r²SCAN run on ordered Hf₀.₅Zr₀.₅O₂ (space group Pc, No. 7), substitutional Si impurity at the Hf site next to an O self-interstitial, polar orthorhombic phase, Hf and Zr in alternate (001) planes, charge -2, at a 3-fold site of O, C1 symmetry, local vibrational mode: the 2nd highest of 3 found about its light atoms, mainly a stretch of O-Si (remark: may lie within the host's longitudinal optical band) finished: mode kinetic energy fraction on O at 1.67 Å from the defect's Si = 0.31, kinetic energy distribution (KED) fraction for the Si atom in the defect = 0.28, mode kinetic energy fraction on O at 1.69 Å from the defect's Si = 0.08, fractional contribution to the mode kinetic energy from an O atom in the neighbourhood of the defect = 0.06, kinetic energy distribution (KED) fraction for the O atom in the defect = 0.03